near-interfacial V_O defect with one H atom added, a-La₂O₃ on a-SiO₂, z = 1.8 Å into amorphous La₂O₃, with z = 0 at interface 1 | TASK (remark: one site in one model; a metastable level in HSE06; the passivant doesn't stay bonded at the defect; a nearby site is lower; a lower state of another sort isn't counted; includes a wider rearrangement of the stack; an unsure charge correction; the same calculation in HSE06 missed its lab check) | transition level above valence band of amorphous La2O3 (+3/+2) 3.52 eV | transition level above valence band of amorphous La2O3 (+2/+1) 1.27 eV
an O vacancy near the interface of amorphous La2O3 on amorphous HfO2, 2.3 Å into the amorphous La2O3 from interface 1, at a site bonded to 4 La | HISS (remark: one site in one model; a metastable level in HSE06; includes a wider rearrangement of the stack; the same calculation in HSE06 missed its lab check) | transition level above valence band of amorphous La2O3 (+1/0) 4.30 eV